- CaO4Ru [I4_1], neutral missing O atom (v_O), 24-atom supercell: hybrid DFT (HSE06) computed largest eigenvalue gap in the neighborhood of the Fermi level 1.630 eV, computed HOMO-LUMO gap 1.630 eV, M_tot per cell 0.000 μ_B, highest spin magnetic moment among all atomic sites 1.385 μ_B
- AsS2, neutral S vacancy (next to 2 As) in a sheet, 30-atom cell: HISS computed largest eigenvalue gap in the neighborhood of the Fermi level 2.855 eV, computed HOMO-LUMO gap 2.855 eV
- La3AgSnSe7 [P63]: hybrid DFT (HSE06) computed largest eigenvalue gap in the neighborhood of the Fermi level 2.108 eV, computed HOMO-LUMO gap 2.108 eV
- PbS2Sn [P-1], Ga on the Sn site (Ga_Sn), site fraction 1/8: mBEEF (remark: doubtful: the cells may differ in a second way, such as a distortion that only some of them made, so their differences needn't come from the stated change) computed largest eigenvalue gap in the neighborhood of the Fermi level 0.342 eV [expt.: undoped PbS2Sn (Pnma): optical gap = 1.05 eV]
- In2S3 [R-3c]: HISS computed largest eigenvalue gap in the neighborhood of the Fermi level 2.166 eV, computed HOMO-LUMO gap 2.166 eV [expt.: In2S3 (I41/amd): band gap = 2.1 eV]
- B2CaS4 [Cc]: DSH computed largest eigenvalue gap in the neighborhood of the Fermi level 4.287 eV, computed HOMO-LUMO gap 4.287 eV
- MgPb2S2Se [I4/mmm], Sb on the Se site (Sb_Se), site fraction 1/5: hybrid DFT (HSE06) (remark: doubtful: the cells may be in different spin or electronic states, so their differences needn't come from the stated change) computed largest eigenvalue gap in the neighborhood of the Fermi level 0.834 eV
- Br9Nb2S4Tl5 [Immm], I on the Br site (I_Br) (site 1 of 3), I doping level: 11.1%: hybrid DFT (HSE06) computed largest eigenvalue gap in the neighborhood of the Fermi level 2.694 eV, computed HOMO-LUMO gap 2.694 eV